Simulation summary

Au-Zn compound AuZn<sub>5</sub> (P-62m), under an applied pressure of 2.5 GPa by PET-OMAD-S (machine-learned potential) -> V/N 13.9 Å3/atom